compound; symmetry; system; theory; single-axis r.m.s. vibration amplitude of sodium at 298 K calculated with the PBEsol functional [Å]
NaLuO₂; R-3m, no. 166; element: Na; PBEsol, harmonic; 0.108